Si3GeSn2(100) surface (Imm2), 8.2 Å film, hydrogen-capped / DFT-PBEsol / surface energy referenced to the bulk and molecular H2: 0.187 J/m2
Si3Ge2Sn(11-20) surface (P3m1), 6.1 Å film, hydrogen-capped / DFT (LDA) (remark: doubtful: it includes the strain energy of another functional's geometry) / surface energy referenced to the bulk and molecular H2: 0.015 J/m2
diamond-cubic Ge (Fd-3m), (001) surface, 5.7 Å film, hydrogen-capped / SevenNet-l3i5 (machine-learned potential) / surface energy referenced to the bulk and molecular H2: 0.715 J/m2
wurtzite SiGe(10-10) surface, 6.8 Å film, hydrogen-capped / SCAN (remark: doubtful: it includes the strain energy of another functional's geometry) / surface energy referenced to the bulk and molecular H2: 0.230 J/m2
SnSi2 (Imma), (110) surface, 5.8 Å film, hydrogen-capped / DFT-PBE / surface energy referenced to the bulk and molecular H2: 0.163 J/m2
3C-SiC (F-43m), (110) surface, 7.7 Å film, hydrogen-capped / PBE+D3(BJ) / surface energy referenced to the bulk and molecular H2: 0.193 J/m2
gray tin (tin), (111) face, 7.5 Å film, hydrogen-capped / DFT-PBE (remark: doubtful: it includes the strain energy of another functional's geometry) / surface energy referenced to the bulk and molecular H2: 0.327 J/m2
SnSi3(11-20) surface (P3m1), 6.0 Å film, hydrogen-capped / MACE-MPA-0 (machine-learned potential) / surface energy referenced to the bulk and molecular H2: 0.076 J/m2
Ge2Si(001) surface (Cmcm), 6.6 Å film, hydrogen-capped / PET-OMat-S (machine-learned potential) / surface energy referenced to the bulk and molecular H2: 0.153 J/m2
diamond cubic silicon(111) surface (Fd-3m), 18.9 Å film, hydrogen-capped / DFT-r2SCAN (remark: doubtful: it includes the strain energy of another functional's geometry) / surface energy referenced to the bulk and molecular H2: 0.129 J/m2
SnGeSi(100) surface (C2/m), 12.4 Å film, hydrogen-capped / PET-OMAD-S (machine-learned potential) / surface energy referenced to the bulk and molecular H2: 0.429 J/m2
Ge3Si(100) surface (C2/m), 13.0 Å film, hydrogen-capped / MACE-MPA-0 (machine-learned potential) / surface energy referenced to the bulk and molecular H2: 0.251 J/m2
SnGe(11-20) surface (R-3m), 8.8 Å film, hydrogen-capped / PET-OMAD-S (machine-learned potential) / surface energy referenced to the bulk and molecular H2: 0.278 J/m2
SnSi(100) surface (Pmma), 6.4 Å film, hydrogen-capped / PET-OMAD-S (machine-learned potential) / surface energy referenced to the bulk and molecular H2: 0.277 J/m2
SnSi2Ge3 (Imm2), (010) surface, 12.1 Å film, hydrogen-capped / PET-MAD-S 1.6 (machine-learned potential) / surface energy referenced to the bulk and molecular H2: 0.331 J/m2
SnGe3(11-20) surface (R3m), 6.3 Å film, hydrogen-capped / DFT (LDA) (remark: doubtful: it includes the strain energy of another functional's geometry) / surface energy referenced to the bulk and molecular H2: 0.200 J/m2
Si2GeSn(11-20) surface (R3m), 4.1 Å film, hydrogen-capped / DFT (LDA) (remark: doubtful: it includes the strain energy of another functional's geometry) / surface energy referenced to the bulk and molecular H2: 0.089 J/m2